{"formula": "amorphous SiO2 with 4.1 OH per nm²", "case": "bis(cyclopentadienyl)dimethylhafnium adsorbed on a full inhibitor layer of bis(dimethylamino)dimethylsilane (bound by SiMe2(NMe2)2 + H* → SiC4H12N* + C2H7N; 2.1 per nm²), less one molecule per cell,, 1.45 nm² cell", "xc": "HSE06-D3(BJ)//r2SCAN+rVV10", "remark": "not checked against measurements; one patch of a glass that a learned potential made; the reference layer relaxed to a lower form; the slab has a lower form", "energy of molecular adsorption, with negative values meaning bound [eV]": -0.94}